First-principles data

[Mo(C2H4NO2)(OH)3(H2O)](aq), octahedral, triplet, ligand bound by 1 amine N and 1 carboxyl O; ligand, in any protonation state: glycinate by B3LYP-D4/C-PCM with 12 explicit outer waters => average Mo–O(carboxyl) bond length 2.076 Å, average distance from molybdenum to the coordinated amino nitrogen 2.264 Å, average Mo–OH bond length 1.966 Å, Mo–water bond distance (avg.) 2.177 Å, no. of H-bonds donated to outer H₂O 6, hydrogen-bond number NHB (donor: outer waters, acceptor: solute) 5